Calculated properties

B1 Mo1 O3 [R$\bar{3}$c], temperature: 300, grain: 1000 by r²SCAN (remark: without scattering by spins) -> lattice thermal conductivity in its best direction at 300 K by the Boltzmann equation in r2SCAN 34.16 W/(m K), mean lattice thermal conductivity with one isotope of each element at 300 K by the Boltzmann equation in r2SCAN 35.39 W/(m K), lattice thermal conductivity along a at 300 K by the Boltzmann equation in r2SCAN 34.16 W/(m K), lattice thermal conductivity along b at 300 K by the Boltzmann equation in r2SCAN 34.16 W/(m K), lattice thermal conductivity along c at 300 K by the Boltzmann equation in r2SCAN 30.60 W/(m K)